## RbLiCd3O4 [Cm], (010) surface, 7.3 Å film
GAM results
calculated band gap: 1.18 eV

## Mg2CdZn2O5 [I-4m2], Li substituting for Cd, 1 in 5
HSE results
remark: doubtful
net spin moment of the cell: 1 μB

## monoclinic Cs2TaVCl12 [P2/m, #10]
HSE results
formation energy: -1.49 eV per atom

## tetragonal silver chloride (AgCl) [P4_2/mnm, #136], (100) slab, 14.1 Å film
mTASK results
electron affinity: 3.29 eV
measured: AgCl (Fm-3m): electron affinity 3 eV

## Pd2ZnSi2 [C2/m]
mBEEF results
density of states within about 0.4 eV of the Fermi level: 0.292 states/eV per atom

## rhombohedral Co2Ag2Cu [R3m, #160]
r²SCAN results
lattice constant a: 2.672 Å
lattice constant c: 33.55 Å
density: 9.538 g/cm³
mean distance to the nearest neighbour: 2.611 Å
shortest distance between two atoms: 2.519 Å

## monoclinic KNaLi2Ti2Cr2Se8 [C2/m, #12]
SevenNet-0 (machine-learned potential) results
transverse speed of sound in a polycrystal: 2.269 km/s
elastic Debye temperature: 273.6 K

## MoSi2-type Au2Al, Sn_Al, 1 in 16
HSE results
substitution energy: 1.32 eV

## rhombohedral In3Te4 [R-3m, #166]
r2SCAN+rVV10 results
lattice constant a: 4.285 Å
lattice constant c: 40.83 Å
measured: a = 4.27, c = 40.9 Å (hR7)

## triclinic Si4AsN3O2 [P1, #1]
r²SCAN results
volume: 13.5 Å³ per atom

## monoclinic MoWSb3 [Cm, #8]
SCAN results
density of states within about 0.4 eV of the Fermi level: 0.451 states/eV per atom

## monoclinic Hg2ZnSTe2 [Cm, #8], Sb_Te (site 2 of 4), 1 in 12
HSE results
remark: doubtful: it includes the strain energy of another functional's geometry
substitution energy: 1.28 eV

## Ti2TaW2Mo4 [C2/m], (001) surface, 20.1 Å film
r2SCAN+SOC results
calculated band gap: 0.00 eV

## triclinic In4P3Sb [P1, #1], v_In[0] (site 2 of 4), 32-atom cell
r²SCAN results
mean outward shift of the defect site's first shell of neighbours: -0.669 Å
largest shift of a host atom: 2.399 Å

## monoclinic ZnInGeAs3 [Cm, #8], (010) slab, 8.2 Å film
SOGGA results
calculated smallest direct gap: 0.470 eV

## Hf4PtPd [P4/mmm]
PET-OMat-S (machine-learned potential) results
elastic constant C44: 63.40 GPa
Poisson's ratio (Hill average): 0.347

## L12 Fe3Pt [Pm-3m], V substituting for Pt, 1 in 8
SevenNet-0 (machine-learned potential) results
substitution energy: -0.50 eV

## monoclinic Al2Si2SO5 [Cm, #8]
BEEF-vdW results
remark: doubtful
electron effective mass: 1.17 electron masses

## CoCu5Al4 [C2/m]
r²SCAN results
shortest distance between two atoms: 2.392 Å

## rhombohedral Sb2Se2Te [R-3m, #166], Nb_Sb, 1 in 14
r2SCAN+rVV10 results
calculated widest gap near the Fermi level: 0.248 eV
calculated gap between filled and empty levels: 0.235 eV

## HfZr2Se3Te3, Br_Te (site 3 of 3) in a sheet, 1 in 9
r²SCAN results
remark: doubtful
density of states within about 0.4 eV of the Fermi level: 0.249 states/eV per atom

## hexagonal Mo2Ru3Ni [P-6m2, #187], (11-20) slab, 8.2 Å film
DFT-LDA results
remark: doubtful: it includes the strain energy of another functional's geometry
surface energy: 3.19 J/m²

## Hf6ZnSn2, (10-10) film, about 13 Å thick (on the ordered crystal's own axes)
HSEsol results
work function: 4.12 eV

## copper diselenide (CuSe2), film, in (10-10) orientation,, about 10 Å thick
N12 results
work function: 4.85 eV

## monoclinic Mg2V3O8 [C2/m, #12]
GGA-PBEsol results
formation energy: -2.54 eV per atom

## TaVW4Mo2 [P-4m2], neutral W-on-Mo antisite, 32-atom cell
r²SCAN results
density of states within about 0.4 eV of the Fermi level: 0.429 states/eV per atom

## La8Zn, film, in (110) orientation,, about 8 Å thick ({100} on the underlying cubic axes), with Ce for the outermost La
GGA-PBEsol results
mean distance to the nearest neighbour: 3.092 Å
height between the outermost atoms: 4.261 Å
distance from a replaced site to the nearest atom of the rest of the film: 3.022 Å

## monoclinic Sc6N5 [C2/m, #12], v_N[0] (site 2 of 3), 33-atom cell
HISS results
density of states within about 0.4 eV of the Fermi level: 0.222 states/eV per atom

## hexagonal Ba5InAl5 [P-6m2, #187], Cd_Al (4-fold site), 1 in 15
GGA-PBEsol results
density of states within about 0.4 eV of the Fermi level: 0.679 states/eV per atom

## Hg6SeSTe4 [Cm]
PET-MAD-S 1.6 (machine-learned potential) results
bulk modulus: 42 GPa

## tetragonal Mg5La2Y [I4/mmm, #139], (110) slab, 7.7 Å film
PET-MAD-S 1.6 (machine-learned potential) results
surface energy: 0.84 J/m²

## rhombohedral FrCrSe2 [R3m, #160], (11-20) slab, 3.9 Å film
r2SCAN+SOC results
largest spin moment on one atom: 3.252 μB
largest orbital moment on one atom, in size: 0.005 μB